BaSrMo2O8 (Pm, No. 6) / DFT-PBEsol / bulk modulus B: 44 GPa